Compound	Symmetry	System	Method	Calculated band gap E<sub>g</sub> [eV]
KAu2PSe4	I222	at 4.5 GPa	evGW0@r2SCAN	1.11
In4GeO8	C2/m	-	HSE06	2.73